Simulation summary

With r2SCAN with HSE06 band edges, we obtain for a vacant oxygen site in scheelite-type barium tungsten oxide (remark: further charges may be stable) an unpaired electron count at charge +2 of 0.00, an unpaired electron count at charge 0 of 0.00 and an unpaired electron count at charge -1 of 1.
With r2SCAN with HSE06 band edges, we obtain for a vacant oxygen site in LaY3O6 in C2 (4c lattice site at (0.11, 0.4, 0.7) in reduced coordinates) (remark: further charges may be stable) an unpaired electron count at charge +2 of 0.00, an unpaired electron count at charge +1 of 1 and an unpaired electron count at charge 0 of 0.00.
With r2SCAN with HSE06 band edges, we obtain for an aluminum substitutional on hafnium in Ba3Hf2O7 in I4/mmm (remark: further charges may be stable) an unpaired electron count at charge 0 of 1 and an unpaired electron count at charge -1 of 0.00.
With r2SCAN with HSE06 band edges, we obtain for a vacant lanthanum site in La2OSeF2 in R-3m (6c lattice site at (0, 0, 0.13) in reduced coordinates) an unpaired electron count at charge +1 of 0.00, an unpaired electron count at charge -2 of 1 and an unpaired electron count at charge -3 of 0.00.